First-principles data

## Na$_5$WO$_4$N [Cmc2$_1$], electron transport
r2SCAN with spin–orbit coupling results
Seebeck coefficient at 300 K and a carrier concentration of 1e+18 cm⁻³: -623 uV/K
Seebeck coefficient at 300 K and a carrier concentration of 1e+19 cm⁻³: -426 uV/K
Seebeck coefficient at 300 K and a carrier concentration of 1e+20 cm⁻³: -236 uV/K
Seebeck coefficient at 300 K and a carrier concentration of 1e+21 cm⁻³: -84 uV/K

## SrSnS$_2$ [P2$_1$/c], electron transport
r2SCAN with spin–orbit coupling results
(PF/τ)_max (300 K, abs(S) ≥ 100 μV/K): 9.2 ×10¹⁰ W/(m K² s)

## ZnGaAlTe$_2$Se$_2$ [P1]
r2SCAN+rVV10 and r2SCAN results
remark: signs depend on the cell's orientation
piezoelectric tensor component e$_{21}$: 0.01 C/m²
piezoelectric tensor component e$_{22}$: 0.02 C/m²
piezoelectric tensor component e$_{23}$: 0.03 C/m²
piezoelectric tensor component e$_{24}$: -0.02 C/m²
piezoelectric tensor component e$_{25}$: -0.06 C/m²
piezoelectric tensor component e$_{26}$: 0.02 C/m²

## SrV$_3$O$_7$ [Pnma], calculated at 300 K
r2SCAN+U results
phononic part of the thermal conductivity for heat flow along the crystallographic a axis: 1.6 W/(m·K)
b-axis lattice thermal conductivity: 4.6 W/(m·K)
phonon thermal conductivity parallel to c: 3.2 W/(m·K)